Calculated properties

r2SCAN+U predicts that CaV2O4 in P21/c has a formation energy from the elements of -2.81 eV atom⁻¹.

HSE06 gives orthorhombic Pb2Cs2O3 in Cmcm, no. 63 a formation energy from the elements of -1.20 eV atom⁻¹.

HSE06+D3 gives chalcopyrite CuGaTe2 in I-42d a formation energy from the elements of -0.34 eV atom⁻¹. Experiment gives it a formation enthalpy of -168.2 kJ/mol.

r2SCAN+rVV10 gives tetragonal CdCuNaSiSe4 in I-4, no. 82 a formation energy from the elements of -0.68 eV atom⁻¹.

HSE06 gives tetragonal Ra2Ba2O7 in P4/nmm, no. 129 a formation energy from the elements of -1.93 eV atom⁻¹.

HSE06 gives trigonal Bi2CaO6 in P-31m, no. 162 a formation energy from the elements of -1.29 eV atom⁻¹.

r2SCAN+rVV10 predicts that orthorhombic In5Li2As3Te4 in Cmc2_1, no. 36 has a formation energy from the elements of -0.57 eV atom⁻¹.

r2SCAN gives monoclinic CoCaSi2 in P2_1/m, no. 11 a formation energy from the elements of -0.53 eV atom⁻¹.

r2SCAN+D4 gives Nb2Sb3S4 in P-1 a formation energy from the elements of -0.80 eV atom⁻¹.

r2SCAN predicts that MoReIr2 in Cmcm has a formation energy from the elements of -0.36 eV atom⁻¹.

r2SCAN gives tetragonal TlNi17Nb3Ta2Sb2 in P4/mmm, no. 123 a formation energy from the elements of -0.26 eV atom⁻¹.

r2SCAN predicts that monoclinic Cu5LiNa4O6F2 in P2_1/m, no. 11 has a formation energy from the elements of -1.47 eV atom⁻¹.

r2SCAN predicts that triclinic NaSr4GdAg6As6O24 in P1, no. 1 has a formation energy from the elements of -1.77 eV atom⁻¹.

r2SCAN gives rhombohedral CrFeAg2Se4 in R3m, no. 160 a formation energy from the elements of -0.39 eV atom⁻¹.

r2SCAN predicts that KRh2HgPb5 in I4/mcm has a formation energy from the elements of -0.15 eV atom⁻¹.

r2SCAN gives trigonal WSc7N9 in P312, no. 149 a formation energy from the elements of -1.81 eV atom⁻¹.

r2SCAN+rVV10 gives orthorhombic ZnCdSb2 in P2_12_12_1, no. 19 a formation energy from the elements of -0.05 eV atom⁻¹.

r2SCAN gives orthorhombic CoFe3B4 in Pmm2, no. 25 a formation energy from the elements of -0.26 eV atom⁻¹.

r2SCAN gives TiVSb4 in P2/m a formation energy from the elements of -0.19 eV atom⁻¹.

r2SCAN+rVV10 predicts that Sr3Ag2S4 in R-3m has a formation energy from the elements of -1.70 eV atom⁻¹.

r2SCAN gives rhombohedral Y3CaGe3 in R3c, no. 161 a formation energy from the elements of -0.89 eV atom⁻¹.

HSE06 gives monoclinic Ta8Hf2Sc5CuO32 in C2, no. 5 a formation energy from the elements of -3.18 eV atom⁻¹.

r2SCAN predicts that monoclinic SrBS2 in C2/m, no. 12 has a formation energy from the elements of -1.36 eV atom⁻¹.

r2SCAN+rVV10 predicts that monoclinic Cs2WO4 (cesium tungstate) in C2, no. 5 has a formation energy from the elements of -2.39 eV atom⁻¹.